Calculated properties

r2SCAN+rVV10 predicts that CuAg2AsSe4(101) (I-4) (terminated by Ag over Se, Ag, Se and As) has a work function of 4.31 eV.

r2SCAN gives the (10-11) surface of Hf2PtAl3 (R-3m) (ending in Hf over Al) a work function of 3.84 eV.